Calculated properties

LDA gives a free-standing 2D crystal of Sb<sub>2</sub>SeTe<sub>2</sub> (+1.5% in-plane biaxial strain) (remark: doubtful) a valence band maximum below the vacuum level of 5.67 eV. PBEsol+U gives a free-standing 2D crystal of NiIBr (remark: doubtful) a valence band maximum below the vacuum level of 5.33 eV. GGA-PBEsol gives a free-standing 2D crystal of Sb<sub>4</sub>Se<sub>5</sub>S (in-plane uniaxial ε = +1.6%, ⊥ shortest lattice translation) a valence band maximum below the vacuum level of 5.66 eV. HSE gives a free-standing 2D crystal of CdZnCl<sub>4</sub> a valence band maximum below the vacuum level of 8.85 eV. HSEsol gives a free-standing 2D crystal of ZrSSe (constrained to the PtSSe lattice) (remark: doubtful) a valence band maximum below the vacuum level of 6.07 eV. rev-vdW-DF2 gives a free-standing 2D crystal of GeSb<sub>2</sub>S<sub>4</sub> (remark: doubtful) a valence band maximum below the vacuum level of 5.23 eV. GGA-PBE gives a free-standing 2D crystal of SnBiGaSe<sub>4</sub> (constrained to the SnBiSbSe<sub>4</sub> lattice) (remark: doubtful) a valence band maximum below the vacuum level of 5.52 eV. r²SCAN gives a free-standing 2D crystal of BiSbS<sub>3</sub> (remark: doubtful) a valence band maximum below the vacuum level of 6.25 eV.